First-principles data

Compound & Symmetry & System & Functional & Result \\
\hline
Al1 N4 Sc3 & C2/m & biaxial ε$_{∥}$ = +1.5%, (001) plane & PBEsol & strain energy 6.382 meV per atom; average in-plane stress (tensile positive) 6.551 GPa \\
Cs2 Se3 Ti1 & Cmcm & biaxial ε$_{∥}$ = -2%, (010) plane & PET-MAD-S 1.6 (machine-learned potential) & strain energy 3.966 meV per atom; average in-plane stress (tensile positive) -0.926 GPa \\
B2 N1 P1 & P$\bar{4}$m2 & biaxial ε$_{∥}$ = +0.8%, (001) plane & PBEsol & strain energy 1.598 meV per atom; average in-plane stress (tensile positive) 3.887 GPa \\
BC8 silicon & - & +3% strain along [001], no Poisson relaxation & MACE-MPA-0 (machine-learned potential) & strain energy 6.564 meV per atom; stress along the uniaxial loading direction (positive for tension) 3.772 GPa \\
Ca1 Sn1 Te2 & P4/mmm & biaxial ε$_{∥}$ = -1.5%, (001) plane & LDA & strain energy 6.054 meV per atom; average in-plane stress (tensile positive) -2.180 GPa \\
ZnTe (zinc telluride) & - & applied [110]–[001] shear of +2.25% & PBEsol & strain energy 1.421 meV per atom; shearing stress 0.729 GPa \\
S1 Se3 Zn4 & Cm & biaxial ε$_{∥}$ = -0.5%, (001) plane & PBEsol & strain energy 0.347 meV per atom; average in-plane stress (tensile positive) -0.517 GPa \\
SrCO$_{3}$ (strontium carbonate) & R3m & biaxial ε$_{∥}$ = -1.5%, (11$\bar{2}$0) plane & MACE-MPA-0 (machine-learned potential) & strain energy 1.882 meV per atom; average in-plane stress (tensile positive) -1.503 GPa \\
Al2 Ga1 P3 & Imm2 & +2% strain along [100], no Poisson relaxation & GFN1-xTB (tight binding) & strain energy 3.323 meV per atom; stress along the uniaxial loading direction (positive for tension) 2.412 GPa \\
rhombohedral graphite (carbon) & - & -1% [11$\bar{2}$0] uniaxial strain & r2SCAN+rVV10 & strain energy 2.984 meV per atom; stress along the uniaxial loading direction (positive for tension) -11.04 GPa \\
Al2 As1 In2 P3 & R3m & +1% [0001] uniaxial strain & GFN1-xTB (tight binding) & strain energy 0.613 meV per atom; stress along the uniaxial loading direction (positive for tension) 0.822 GPa \\
ScAlN2 & P-4m2 & -2% biaxial strain in the (001) plane & PBEsol & strain energy 6.119 meV per atom; average in-plane stress (tensile positive) -4.046 GPa \\
Al3 P2 Sb1 & P3m1 & -1.6% [11$\bar{2}$0] uniaxial strain & TPSS & strain energy 2.104 meV per atom; stress along the uniaxial loading direction (positive for tension) -1.768 GPa \\
Ba2Mg2SeS3 & Pmm2 & +1% uniaxial strain along [001] & r²SCAN & strain energy 0.646 meV per atom; stress along the uniaxial loading direction (positive for tension) 0.776 GPa \\
Ti$_{2}$N (dititanium nitride) & P$\bar{3}$m1 & applied [11$\bar{2}$0]–[1$\bar{1}$00] shear of +2.4% & GFN1-xTB (tight binding) & strain energy 1.997 meV per atom; shearing stress 2.179 GPa \\
Bi2 In2 O1 S5 & P1 & biaxial ε$_{∥}$ = -1.5%, (010) plane & PBEsol & strain energy 2.906 meV per atom; average in-plane stress (tensile positive) -1.362 GPa \\
Cu2 Ge1 S2 Te1 & Imm2 & -1% [010] uniaxial strain & r2SCAN-L & strain energy -0.605 meV per atom; stress along the uniaxial loading direction (positive for tension) -0.982 GPa \\
Cd1 Cu2 Ge1 S2 Se2 & Fmm2 & biaxial ε$_{∥}$ = -3.6%, (001) plane & LDA & strain energy 15.22 meV per atom; average in-plane stress (tensile positive) -3.365 GPa \\
rutile SnO2 & P42/mnm & +2% biaxial strain in the (100) plane & r²SCAN & strain energy 8.526 meV per atom; average in-plane stress (tensile positive) 5.609 GPa \\
Ge1 S1 Sn1 Te1 & R3m & biaxial ε$_{∥}$ = +0.8%, (0001) plane & r²SCAN & strain energy 0.854 meV per atom; average in-plane stress (tensile positive) 0.644 GPa \\
Mg2 N3 P1 & Cmc2$_{1}$ & biaxial ε$_{∥}$ = +1%, (100) plane & TM & strain energy 1.736 meV per atom; average in-plane stress (tensile positive) 2.808 GPa \\
Hg2SnSiAs4 & I-4 & +1% biaxial strain in the (001) plane & r2SCAN+rVV10 & strain energy 1.189 meV per atom; average in-plane stress (tensile positive) 0.725 GPa \\
As1 B2 Sb1 & P$\bar{4}$m2 & applied [100]–[001] shear of +3% & TM & strain energy 5.224 meV per atom; shearing stress 3.591 GPa \\
indium vanadate-V & - & biaxial ε$_{∥}$ = +3%, (001) plane & r2SCAN+rVV10 & strain energy 16.35 meV per atom; average in-plane stress (tensile positive) 7.623 GPa \\
Ag1 Ga1 O8 Se2 & C2/m & -3% biaxial strain in (001), no Poisson relaxation & PBEsol & strain energy 13.94 meV per atom; average in-plane stress (tensile positive) -5.865 GPa \\
C1 Ge1 Si10 & P3m1 & biaxial ε$_{∥}$ = -1%, (0001) plane & MACE-MPA-0 (machine-learned potential) & strain energy 2.073 meV per atom; average in-plane stress (tensile positive) -1.748 GPa \\
Cd1 O8 Sn3 Zn1 & Cm & +1.5% strain along [010], no Poisson relaxation & PBEsol+D3(BJ) & strain energy 2.446 meV per atom; stress along the uniaxial loading direction (positive for tension) 3.978 GPa \\
Cd1 Mg2 Te4 Zn1 & Pm & +2.4% biaxial strain in (001), no Poisson relaxation & PBEsol & strain energy 9.964 meV per atom; average in-plane stress (tensile positive) 1.971 GPa \\
Al4 Sr1 Y1 & F$\bar{4}$3m & biaxial ε$_{∥}$ = +1%, (110) plane & PET-OMAD-S (machine-learned potential) & strain energy 1.632 meV per atom; average in-plane stress (tensile positive) 1.236 GPa \\
rhombohedral potassium niobate & R3m & applied [11$\bar{2}$0]–[1$\bar{1}$00] shear of +1.5% & r²SCAN & strain energy 0.672 meV per atom; shearing stress 1.090 GPa \\
In3AlPAs3 & R3m & +3% uniaxial strain along [1-100] & r²SCAN & strain energy 6.503 meV per atom; stress along the uniaxial loading direction (positive for tension) 2.656 GPa \\
Mg2 Pb1 Sb4 Si1 & I$\bar{4}$ & biaxial ε$_{∥}$ = -1.6%, (001) plane & vdW-DF2 & strain energy 2.525 meV per atom; average in-plane stress (tensile positive) -0.697 GPa \\